DFT results

At the LAK on r2SCAN geometries level, an O atom (bonded to 3 In and 1 Ga at 1.95 to 2.29 Å) in InGaZnO<sub>4</sub> quenched into the amorphous state at 270 K ps⁻¹ (undefected host, quenched structure no. 3) (remark: such values missed their lab check; a learned potential made the glass) shows a ¹⁷O quadrupole coupling constant (C_Q) of -2.39 MHz.